Calculated properties

Calculations on orthorhombic Ag1 Cu1 Ni2 Pd2 in Amm2 with MACE-MPA-0 (machine-learned potential) yield a lowest optical phonon at the zone centre (negative if imaginary) of -53.62 cm⁻¹.